{"compound": "clean molybdenum (110) surface", "system": "reaction Mo(NMe2)4 → C8H23MoN4* + H* (by C-H scission; Mo(NMe2)4 = tetrakis(dimethylamido)molybdenum) at a full inhibitor layer of acetylacetone (enol) (bound by Hacac → C5H7O2* + ½ H2; 3.3 per nm²), lateral cell area: 1.54 nm²", "method": "optB88-vdW//r2SCAN+rVV10", "remark": "not checked against measurements; a product has no bond to the surface, and might desorb", "ΔE_r for forming the adsorbed products from the non-interacting reactants [eV]": 0.09}
{"compound": "Ta₂O₅ glass", "system": "reaction Ta-O + HF → Ta-F + H-O of one molecule with one Ta-O bond, lowest of all such bonds tested", "method": "r2SCAN on r2SCAN+rVV10 geometries", "remark": "the same calculation in r2SCAN+rVV10 missed its lab check on reaction energies; a learned potential made the glass; the search is unsure in glasses with a metal; the attacked bond doesn't fully break", "product-state energy with the free molecule plus empty glass as the zero of energy (negative = more stable) [eV]": -1.20}
{"compound": "the reaction SiH2Cl2* → SiH2Cl* + Cl* on Co/Si-terminated CoSi(100)", "method": "RPBE//rev-vdW-DF2", "remark": "not checked against measurements", "Δ_rE for separately adsorbed species [eV]": -0.05}
{"compound": "surface reaction CH₃N_ads → CH₃_ads + N_ads on single-crystal Ru(10-11)", "method": "RPBE//rev-vdW-DF2", "remark": "not checked against measurements", "Δ_rE for separately adsorbed species [eV]": 0.04}
{"compound": "reaction Ti(C6H6)* → Ti(cyclo[CCHCHCHCHCH])* + H* on Al-terminated γ-TiAl(110)", "method": "r2SCAN+rVV10//rev-vdW-DF2", "remark": "this method puts whole depositions too far uphill; the energy of spin polarization is rev-vdW-DF2's; the slab's lower magnetic state isn't used", "Δ_rE for separately adsorbed species [eV]": 0.37}
{"compound": "clean Si(001)-2×1, strained by −3.0% in its plane", "system": "reaction Ge (second layer) + Si (top layer) → Ge (top layer) + Si (second layer) (direct exchange between the top two layers; the two bonded atoms swap places directly, with no adatom or vacancy to help), 2.22 nm² cell", "method": "r2SCAN+rVV10", "remark": "not checked against measurements; a bare dimer is flat rather than buckled in some state", "energy change of the reaction [eV]": -0.37}
{"compound": "hydroxylated (-111) surface of monoclinic ZrO₂, with 4.5 bridging OH groups per nm²", "system": "reaction [C4H8O]H* + Hf(NMe2)4 → [C4H8O]Hf(NMe2)3* + HNMe2 (Hf(NMe2)4 = tetrakis(dimethylamido)hafnium) at a full inhibitor layer of butanal (bound by butanal + H* → C4H9O*; 3.0 per nm²), less one molecule per cell,, lateral cell area: 1.33 nm²", "method": "r2SCAN+rVV10", "remark": "not checked against measurements", "ΔE_r for forming the adsorbed products from the non-interacting reactants [eV]": -1.63}
{"compound": "bare Cu(111)", "system": "reaction AlMe3 → AlMe2* + Me* (AlMe3 = trimethylaluminium) at a full inhibitor layer of acetic acid (bound by AcOH → C2H3O2* + ½ H2; 6.7 per nm²), less one molecule per cell,, 1.48 nm² cell", "method": "rev-vdW-DF2//r2SCAN+rVV10", "remark": "not checked against measurements; the inhibitors move aside, over an unknown barrier", "ΔE_r for forming the adsorbed products from the non-interacting reactants [eV]": -1.79}
{"compound": "otherwise clean Si(001)-(2×1) with one subsurface As atom directly below the reaction site", "system": "reaction Cl* + H* → HCl(g) (recombinative desorption) at neighbouring atoms of two dimers in one row (Si-Cl and Si-H), 2.36 nm² slab cell", "method": "r2SCAN+rVV10", "remark": "not checked against measurements", "reaction energy to the separated products [eV]": 2.92}
{"compound": "a-SiC:H (42 at.% H, Si₄₀C₄₄H₆₀)", "system": "reaction Si-H + H2 → Si-H + H2 of one molecule with one Si-H bond, at one 1.5 Å Si–H bond selected for a low product energy, attacked Si coordinated by 1 H and 3 C, leaving H by 1 Si", "method": "rev-vdW-DF2 on r2SCAN+rVV10 geometries", "remark": "the same calculation in r2SCAN+rVV10 missed its lab check on reaction energies; the glass is a bond-switching model; an exchange, so it measures only a rearrangement of the glass", "reaction energy (relative to the gas-phase molecule and pristine glass, by-product in the gas phase, negative if exothermic) [eV]": 0.00}
{"compound": "the reaction MoO2NCl* + H* → MoO2N* + HCl* on Mo/N-terminated β-Mo2N(001)", "method": "rev-vdW-DF2", "remark": "this method puts whole depositions too far uphill", "Δ_rE for separately adsorbed species [eV]": 1.79}
{"compound": "Cl transfer from adsorbed SiCl₃OC(CH₃)(CHC(CH₃)(O)) to the Si-terminated PtSi(011) surface (lattice constants b < a < c) to give SiCl₂OC(CH₃)(CHC(CH₃)(O))* and Cl*", "method": "r2SCAN+rVV10//rev-vdW-DF2", "remark": "not checked against measurements; a lower, chelated state may have been missed", "Δ_rE for separately adsorbed species [eV]": -1.47}
{"compound": "CH₂CH* → CH₂* + CH* on Al/Ir-terminated IrAl(110)", "method": "rev-vdW-DF2", "remark": "not checked against measurements", "Δ_rE for separately adsorbed species [eV]": 0.76}
{"compound": "Cl atom transfer from adsorbed SiBr₂Cl to the Si-terminated TaSi₂(10-12) surface, leaving SiBr₂*", "method": "r2SCAN+rVV10//rev-vdW-DF2", "remark": "not checked against measurements", "Δ_rE for separately adsorbed species [eV]": -0.27}
{"compound": "surface reaction CH₃CH_ads → CH₃C_ads + H_ads on single-crystal Rh(211)", "method": "RPBE//rev-vdW-DF2", "remark": "not checked against measurements", "Δ_rE for separately adsorbed species [eV]": -0.47}
{"compound": "SiH₃N(CH₃)₂* -> SiH₂N(CH₃)₂* + H* on IrSi(011) with Si termination, in the b < a < c setting", "method": "RPBE//rev-vdW-DF2", "remark": "not checked against measurements; a pose with a barely broken bond is lower", "Δ_rE for separately adsorbed species [eV]": -1.40}